Calculated properties

With LDA, we obtain for monoclinic Ag2Zn2TeO6 in C2/m, #12 a hole mass (harmonic mean over directions) of 1.632 m_e.

Calculations on an atomically thin sheet of triclinic AuGaBrI3 in P1, #1 (2-layer) with TASK (remark: doubtful) yield a hole mass (harmonic mean over directions) of 1.212 m_e.

Calculations on triclinic Cd2CoAs2O8 in P-1, #2 with r²SCAN (remark: doubtful) yield a hole mass (harmonic mean over directions) of 7.237 m_e.

With GGA-PBEsol, we obtain for trigonal SrAl2Ge2O8 in P-3, #147 (remark: doubtful) a hole mass (harmonic mean over directions) of 5.682 m_e.